{"formula": "α-cristobalite SiO2(101) with 4.9 single silanols per nm²", "case": "loss peak (mostly the O-H stretch of weakly hydrogen-bonded OH bonded to Si; the lower in wavenumber of 2 such) in the infrared difference spectrum (after less before, reacting groups only, field normal to the surface, 20 cm-1 line width) of the step O-H* + Si(nPr)(OMe)3 → O-Si(nPr)(OMe)2* + MeOH, 1.6 nm² cell", "xc": "r2SCAN+rVV10", "remark": "such values missed their lab check in r2SCAN+rVV10; the product may have lower forms", "harm. freq. [cm⁻¹]": 3696}
{"formula": "In on Ru's site in amorphous Ru72B28", "case": "mean over sites", "xc": "r²SCAN", "remark": "this method missed its lab check; a learned potential made the glass; some hops differ from the host atom's; only 1 site gave a value; sites were chosen for an easy hop of the host's atom", "excess activation energy of vacancy-mediated hopping over Ru's own (hop barrier difference less vacancy binding) [eV]": -1.47}
{"formula": "β-Si3N4(0001) surface with 6.0 NH2/nm² and 6.0 NH/nm²", "case": "reaction N-H* + SnMe4 → N-SnMe3* + CH4 (first ligand exchange), lateral cell size 1.50 nm²", "xc": "transition-state theory on HSE06-D3(BJ)//r2SCAN+rVV10", "remark": "r2SCAN+rVV10 missed its lab check on barriers", "common logarithm of the rate coefficient in s⁻¹ for reaction from the adsorbed state at T = 100 °C": -12.7, "common logarithm of the rate coefficient in s⁻¹ for reaction from the adsorbed state at T = 200 °C": -7.6, "common logarithm of the rate coefficient in s⁻¹ for reaction from the adsorbed state at T = 300 °C": -4.4, "common logarithm of the rate coefficient in s⁻¹ for reaction from the adsorbed state at T = 400 °C": -2.0}
{"formula": "hafnon (hafnium(IV) silicate)", "case": "Si–Si defect pair (Si_Hf–Si_Hf), charge -1, spin 1/2, about C1 symmetry, nucleus: O with 2 Si at 1.60 to 1.63 Å, 2.75 Å from the atom with the most spin", "xc": "HSE06", "remark": "this charge is never the stable one", "integrated p spin density inside the atomic PAW sphere [electrons]": 0.029}